According to HSE06, the (10-11) TaPd3 surface (space group P6_3/mmc, hexagonal) (slab thickness = 13.2 Å) has a calculated band gap of 0.0 eV.
At the SevenNet-0 (machine-learned potential) level, a neutral Co-on-Al antisite in Mn3Co4Al (space group I4/mmm, tetragonal) (pure-element reservoirs, 32-atom supercell) (remark: doubtful: it relaxed to a cell whose proportions differ from the given one's by over 8%) shows a defect formation energy of 1.7 eV.
According to PBEsol+SOC, Pt replacing Cd in zinc-blende cadmium sulfide (1 out of 16) (remark: doubtful: the moment doesn't fit the electron count, so bands are partly filled on this k-mesh) has a net spin moment of the cell of 1.872 μB, a largest spin moment on one atom of 0.821 μB and a largest orbital moment on one atom, in size of 0.535 μB.
At the r2SCAN level, Pt replacing Mo (site 2 of 2) in molybdenum mononitride (MoN) (space group P6_3/mmc, hexagonal) (1 out of 16) shows a lattice constant a of 2.868 Å, a lattice constant c of 11.39 Å, a mean distance from the doped site to its 6 nearest neighbours of 2.341 Å and a change in volume per atom of 1.499 %.
According to PET-OMAD-S (machine-learned potential), Ba2AuCu (space group Fm-3m) has an energy of formation of -0.2 eV per atom.
According to PBEsol, the (101) AgAl4 surface (space group I4/mmm, tetragonal) (slab thickness = 11.4 Å) has a surface energy of 1.1 J/m².
At the HSE06 level, the (110) Y2IrIn surface (space group P4/mmm, tetragonal) (slab thickness = 4.9 Å) shows a work function of 3.3 eV.
At the PET-OMat-S (machine-learned potential) level, W replacing Ti (site 3 of 3) in Ti5CrN6 (space group C2/m, monoclinic) (1 out of 15) (remark: not the ground state) shows a substitution energy of 3.6 eV.
At the r2SCAN level, Au replacing Pt in L12 Pt3Sn (8.33% Au doping) shows a density of states within about 0.4 eV of the Fermi level of 0.287 states/eV per atom.
According to BLYP+D3(BJ), Cd substituting for Ga (next to 4 Sb) in Ga7P2As2Sb3 (space group P1) (1 in 14) (remark: doubtful: it includes the strain energy of another functional's geometry) has a substitution energy of 0.9 eV.
According to r2SCAN, Ti2Ta4Nb (space group P-1, triclinic) has a density of states within about 0.2 eV of the Fermi level of 1.319 states/eV per atom.
At the r2SCAN+D3(BJ) level, a neutral O vacancy (next to 3 Cd and 1 Sn) in CdSnO2 (space group P1) (24-atom cell) shows a mean outward shift of the defect site's first shell of neighbours of -0.152 Å and a largest shift of a host atom of 0.594 Å.
According to HSEsol, the (100) SrCuGaSi2 surface (space group I-4m2, tetragonal) (slab thickness = 6.4 Å) (remark: doubtful: it includes the strain energy of another functional's geometry) has a surface energy of 0.9 J/m².
According to vdW-DF3-opt2, the (100) CaScSe2 surface (space group P4/nmm, tetragonal) (slab thickness = 4.0 Å) (remark: doubtful: it includes the strain energy of another functional's geometry) has a surface energy of 0.9 J/m².
At the PBEsol level, the (001) RuNiAl surface (space group Cmcm, orthorhombic) (slab thickness = 7.5 Å) shows a mean distance to the nearest neighbour of 2.492 Å, a distance between the film's outermost nuclei of 5.796 Å and a shortest distance between two atoms of 2.457 Å.
According to r2SCAN, F replacing O in a sheet of H2P2ZrO6 (1 out of 18) has a substitution energy of 2.6 eV.
According to PBEsol, the (110) RuPtP surface (space group F-43m, cubic) (slab thickness = 7.8 Å) has a density of states within about 0.2 eV of the Fermi level of 0.543 states/eV per atom.
According to rev-vdW-DF2, SnGe (space group R3m) has a density of states within about 0.4 eV of the Fermi level of 0.099 states/eV per atom.
At the PBEsol level, Ir2CoAl (space group P3m1, trigonal) shows a longitudinal speed of sound in a polycrystal of 5.425 km/s, a transverse speed of sound in a polycrystal of 3.025 km/s and an elastic Debye temperature of 425.4 K.
According to r2SCAN, F replacing O (next to 6 Ba) in Ba3NiO4 (space group R-3c, rhombohedral) (1 out of 16) has a net spin moment of the cell of 7 μB and a largest spin moment on one atom of 1.361 μB.
At the HSE06+D3(BJ) level, LaLu3O4Bi4S8 (space group I4mm, tetragonal) shows a calculated band gap of 1.2 eV.
According to CHGNet 0.3.0 (machine-learned potential), Mg7CuSi4 (space group Cm) (middle pair) has an interaction energy of the pair (negative for attraction) of 0.194 eV.
According to HSEsol, the (100) surface of Ir5Pt (space group Cmmm) (3.8 Å film) has a density of states within about 0.2 eV of the Fermi level of 1.314 states/eV per atom.
At the r2SCAN level, Ga2Mg3Bi3 (space group Fmmm) shows a mean distance from Mg to its 12 nearest neighbours of 3.287 Å.
At the HSE06 level, the (010) Be2HgZnS4 surface (space group Cm, monoclinic) (slab thickness = 3.7 Å) shows a mean distance to the nearest neighbour of 2.099 Å, a distance between the film's outermost nuclei of 2.434 Å and a shortest distance between two atoms of 2.002 Å.
At the r2SCAN level, Zr replacing Zn in ordered chalcopyrite zinc tin phosphide (1 out of 10) shows a lattice constant a of 5.686 Å, a lattice constant c of 11.39 Å, a mean distance from the doped site to its 4 nearest neighbours of 2.537 Å and a change in volume per atom of 1.817 %.
According to r2SCAN, Mg2NbIr (space group F-43m) has a lattice constant a of 6.398 Å.
At the r2SCAN+rVV10 level, Pt4NiPd3Au4Ga4 (space group I4mm, tetragonal) shows a density of states within about 0.4 eV of the Fermi level of 0.285 states/eV per atom.
At the HISS level, YNb2Fe2 (space group I4/mmm) shows a density of states within about 0.4 eV of the Fermi level of 0.463 states/eV per atom.
According to r2SCAN+rVV10, a (001)-oriented surface of thallium manganese chloride (TlMnCl3) (space group Pnma, orthorhombic) (slab thickness = 21.7 Å) has a largest spin moment on one atom of 4.523 μB.
At the HSE06 level, Si substituting for As (site 1 of 3) in GaAl6As7 (space group R3) (1 in 28) shows a calculated widest gap near the Fermi level of 1.859 eV and a calculated gap between filled and empty levels of 0.000 eV.
At the r2SCAN+rVV10 level, Ni replacing Cr (site 2 of 2) in MnCr2SnO6 (space group R3, rhombohedral) (1 out of 8) shows a net spin moment of the cell of 4 μB and a largest spin moment on one atom of 4.239 μB.